NaBiTi2O6 (space group P4mm)
functional: optB88-vdW
remark: doubtful
harmonic mean of the directional hole effective masses: 1.577 m_e

CoCdO3 (space group Pnma)
functional: PBE
E_f: -0.84 eV per atom